DFT results

HSE06 on r²SCAN geometries predicts that a Zn atom (bonded to 5 O; to 4 O without the defect; 3.48 Å from the defect) at an O vacancy (charge +2; the missing O was bonded to 1 Ga and 2 Zn; nearest metals Zn at 2.1 Å, Zn at 3.1 Å, Zn at 3.3 Å, Zn at 3.4 Å and In at 3.4 Å) in a-InGaZnO4 (low density, 5.24 g/cc) (remark: such values missed their lab check; a learned potential made the glass; includes a lasting rearrangement of the glass) has a C_Q (e²qQ/h) of ⁶⁷Zn of -14.0 MHz.